Calculated properties

- omega-Zr (P6/mmm, No. 191), (0001) slab, 5.2 Å thick film: AM05 E_vac − EF 2.86 eV [experiment: Zr (P63/mmc): work function = 4.2 eV]